DFT results

Within r2SCAN+rVV10, Rb2AuInI6 in No. 1 is found to have a formation energy per atom of -0.92 eV per atom.

ScZr2InN in No. 123 was studied in r2SCAN meta-GGA, where its principal component of the electric field gradient at the nitrogen site equals 1.00 ×10²¹ V/m², its nitrogen electric field gradient (EFG) asymmetry parameter equals 0.00, its magnitude of the N quadrupole coupling constant equals 0.494 MHz and its highest-frequency N NQR line equals 0.370 MHz.

Within r2SCAN+rVV10, HgIn2NpBr6 in R3 is found to have a Np spin moment magnitude (with SOC) of 2.84 μB.

Mo2As3P in No. 8 was studied in r2SCAN meta-GGA, where its formation energy per atom equals -0.33 eV per atom.